Formula; Symmetry; Method; Density of states within about 0.2 eV of the Fermi level [states/eV per atom]; Mean Fermi velocity [10⁵ m/s]
PdPt; Pmmn; rev-vdW-DF2; 2.001; 2.631